Calculated properties

Within MS0, a K_Sr center in rhombohedral SrMgPdZn (R3m) (site fraction 1/13) (remark: doubtful: it includes the strain energy of another functional's geometry) is found to have a substitution energy E_sub of 1.23 eV.

Within GGA-PBEsol, Tc substituting for Mn in a sheet of Mn2NiO8 (1 in 6) is found to have a substitution energy E_sub of -0.83 eV.

An I_Se center (site 2 of 2) in monoclinic Pb2SeTe (P2/m) (site fraction 1/6) was studied in MS0 (remark: doubtful: it includes the strain energy of another functional's geometry), where its substitution energy E_sub equals 0.48 eV.

Ca substituting for Pt in 1T-PtS2 (P-3m1) (1 in 9) was studied in HSE (remark: doubtful: it includes the strain energy of another functional's geometry), where its substitution energy E_sub equals 0.32 eV.

A Br_Cl center in trigonal Y2H2ClI3 (P3m1) (site fraction 1/4) was studied in HSE06+D3(BJ), where its substitution energy E_sub equals 0.28 eV.

Within PBEsol+D3(BJ), a Br_Se center in skippenite (Bi2Se2Te) (R-3m) (site fraction 1/14) (remark: doubtful: it includes the strain energy of another functional's geometry) is found to have a substitution energy E_sub of -0.32 eV.

Within r²SCAN, a Sn_Al center in cubic TiAl3 (site fraction 1/24) (remark: doubtful) is found to have a substitution energy E_sub of 1.24 eV.

A Sb_S center (site 2 of 5) in monoclinic Hf2Sn2S5Se3 (Pm) (site fraction 1/10) was studied in HSE06+D3(BJ) (remark: doubtful: it includes the strain energy of another functional's geometry), where its substitution energy E_sub equals 3.55 eV.

Within TM, an In_Mg center in cubic MgPtAgGa (F-43m) (site fraction 1/8) (remark: doubtful: it includes the strain energy of another functional's geometry) is found to have a substitution energy E_sub of 0.73 eV.

Within r2SCAN+SOC, an Au_V center in C15 Laves phase TaV2 (site fraction 1/16) is found to have a substitution energy E_sub of -1.07 eV.

Within GGA-PBEsol, a Hg_Cu center in chalcopyrite CuBS2 (site fraction 1/8) is found to have a substitution energy E_sub of 3.03 eV.

A Rb_Ba center in orthorhombic BaCa2Au2 (Cmc21) (site fraction 1/6) was studied in r2SCAN+SOC (remark: doubtful: it includes the strain energy of another functional's geometry), where its substitution energy E_sub equals 0.87 eV.

Within r²SCAN, Pd substituting for Ir in UIrSi3 (I4mm) (1 in 5) (remark: doubtful) is found to have a substitution energy E_sub of 1.03 eV.

Within MS2, a Ti_Zn center in chalcopyrite ZnSnP2 (I-42d) (site fraction 1/8) (remark: doubtful: it includes the strain energy of another functional's geometry) is found to have a substitution energy E_sub of 0.17 eV.

Within GGA-PBEsol, a Ge_Ga center (site 1 of 3) in rhombohedral Ga3AlP2Sb2 (R3m) (site fraction 1/12) is found to have a substitution energy E_sub of 1.05 eV.

Within OFR2, Ga substituting for B in Pd13B2 (P-1) (1 in 4) (remark: doubtful: it includes the strain energy of another functional's geometry) is found to have a substitution energy E_sub of 1.08 eV.

An Au_Al center (site 1 of 3) in orthorhombic MnAl6 (Cmcm) (site fraction 1/24) was studied in HSE, where its substitution energy E_sub equals -0.11 eV.

A Nb_Ti center in cubic Ti2Ir6B (Fm-3m) (site fraction 1/8) was studied in r²SCAN, where its substitution energy E_sub equals 0.88 eV.

Within r²SCAN, an In_Si center (9-fold site) in rhombohedral ScRh3Si7 (R-3c) (site fraction 1/28) is found to have a substitution energy E_sub of 0.93 eV.

Within HSE, a Nb_Sn center in α-Sn (site fraction 1/32) (remark: doubtful: it includes the strain energy of another functional's geometry) is found to have a substitution energy E_sub of 3.65 eV.

Within HSE, a Cd_Ga center in tetragonal Mg2Rh5GaB2 (P4/mbm) (site fraction 1/4) is found to have a substitution energy E_sub of 2.14 eV.

Within HSE06+D3(BJ), a Mg_Zr center in monoclinic ZrS3 (P21/m) (site fraction 1/8) (remark: doubtful: the cell isn't fully relaxed) is found to have a substitution energy E_sub of 4.55 eV.

Te substituting for As (site 6 of 6) in Ga4PAs3 (Cm) (1 in 12) was studied in r2SCAN+SOC (remark: doubtful: it includes the strain energy of another functional's geometry), where its substitution energy E_sub equals 1.39 eV.

Within r²SCAN, an Al_Ge center (next to 1 Ga and 2 Ge) in monoclinic Ca3Ga2Ge4 (C2/m) (site fraction 1/12) is found to have a substitution energy E_sub of 0.40 eV.